Simulation summary

Calculations on O substituting for P (site 5 of 6) in Ga3Al5P8 (Amm2) (1 in 16) with r²SCAN yield a unit-cell edge length a of 3.844 Å, a unit cell dimension b of 7.687 Å, a lattice parameter c of 21.58 Å, an average distance from the impurity site to the 4 nearest atoms of 2.139 Å and a ΔV/V (per-atom volumes) of -2.555 %.
With HSE, we obtain for FeCo5Pd2(11-20) (P3m1) (5.1 Å thick) (remark: doubtful: it includes the strain energy of another functional's geometry) a surface energy of 1.51 J/m².
Calculations on K4Y2Sb2Se7I (Cm) (two solute atoms near each other) with GGA-PBEsol (remark: doubtful) yield a binding energy E_b of the defect pair (negative for attraction) of -0.070 eV.
With r²SCAN, we obtain for Sb_Ge in Sc3GeTe2 (C2/c) (sublattice concentration 1/6) a substitution energy E_sub of -0.20 eV.
With HSE, we obtain for Sb_Se (next to 1 Hg and 3 Mg) in MgHgSe2 (Pmn2_1) (sublattice concentration 1/16) (remark: doubtful: it includes the strain energy of another functional's geometry) a substitution energy E_sub of 3.20 eV.
With r2SCAN+D3(BJ), we obtain for ScAlCl6 (R3) a unit-cell edge length a of 6.150 Å and a lattice parameter c of 17.41 Å.
With HSE12s, we obtain for Sn5SiGe6 (P1) a D(E) averaged from about 0.4 eV below to about 0.4 eV above E_F of 0.052 states/eV per atom.
Calculations on Sn_Al in Sr3ZrAl2O9 (P-3m1) (sublattice concentration 1/4) with rev-vdW-DF2 (remark: doubtful: it includes the strain energy of another functional's geometry) yield a substitution energy E_sub of 3.20 eV.
Calculations on a neutral Co vacancy in ZrCoC (P-62m) (27-atom cell, from the pure elements) with r²SCAN yield a ΔE_f of 0.17 eV.
With PET-OMat-S (machine-learned potential), we obtain for ZrTi3Ta2Ge4 (Amm2) a bulk modulus K of 147 GPa.
Calculations on Ba2SrRu3O9 (R-3m) with r²SCAN yield an average volume per atom of 13.4 Å³/atom.
Calculations on HfTiTe3 (P21/m) with PET-OMat-S (machine-learned potential) yield an arithmetic mean of the Voigt and Reuss shear moduli of 28.77 GPa, an E_VRH of 71.36 GPa, a maximum zone-centre phonon frequency ω_max of the modelled cell of 266.2 cm⁻¹, a Poisson's ratio from the Hill-averaged bulk and shear moduli of 0.240, a polycrystalline longitudinal elastic wave velocity v_l of 3.317 km/s and a v_t (polycrystal) of 1.940 km/s.